DFT results

compound; system; method; remark; integrated s spin density within the atom's PAW sphere [electrons]; p component of the local spin magnetization in the PAW sphere [electrons]
low-density a-InGaZnO4 model with ρ = 4.75 g·cm⁻³; "O atom (neighbours Ga at 1.87 Å (which has 3 O), Zn at 1.93 Å (4 O), In at 2.19 Å (5 O), In at 2.63 Å (4 O); 2.85 Å from the defect) at an O vacancy (charge +1; the missing O was bonded to 2 In and 1 Ga; nearest metals Ga at 1.8 Å, In at 2.1 Å, Zn at 3.3 Å, In at 3.5 Å and In at 3.7 Å)"; LAK on r²SCAN geometries; "a learned potential made the glass; this form is never the stable one in HSE06"; 0.010; 0.088